Calculated properties

CuZn (B2) (Zn richness: 0.32) was studied in PBE (five facets), where its share of the leading facets equals 54.2 %, its mean electron work function equals 4.26 eV, its work-function variation equals 145 meV and its mean surface stress τ equals 1.14 N/m.

AuAl2 (C1) (Al richness: 0.7) was studied in PBE (five facets), where its share of the leading facets equals 51.7 %.

Within PBE surface energies in the Wulff construction, Cu3Au-type Au3Pd at Pd richness 0.27 is found to have a share of the leading facets of 83.5 %.